Compound  Space group  System  Functional  Remark  Conduction band minimum below the vacuum level [eV]  experiment
InBr2  Pnna  (001) surface, 15.5 Å film  DFT-PBEsol  -  4.19  -
rhombohedral RbAu3Si (rubidium gold silicide)  No. 160  (11-20)-oriented surface, 6.8 Å slab  DFT-PBEsol  -  3.56  -
rutile SnO2  P42/mnm  (101) surface, 13.3 Å film  DFT-HSE06  -  5.95  SnO2 (rutile, P42/mnm): electron affinity = 4.5 eV (approximate, from conduction band minimum versus vacuum)
FrCuO2  Cmcm  (100) surface, 5.5 Å film  DFT-HSE06  -  1.14  -
LaH2Cl  R-3m  sheet, 2 layers  HISS  -  3.41  -
rhombohedral RbTlI2 (rubidium thallium iodide)  No. 166  (10-10)-oriented surface, 4.3 Å slab  DFT-r2SCAN  -  3.46  -
orthorhombic Br2 Lu1 S2 Sc1  No. 25  two-dimensional structure, 1L  DFT-r2SCAN  doubtful  4.43  -
monoclinic Cs2 F4 O2 Te1  No. 12  (010)-oriented surface, 9.4 Å slab  DFT-r2SCAN  -  2.65  -